Simulation summary

* orthorhombic Zr₂TiN₃ in No. 71: r2SCAN (remark: doubtful: it includes the strain energy of another functional's geometry) ZrN–TiN mixing energy (Fm3̄m endmembers as reference) 49.58 meV atom⁻¹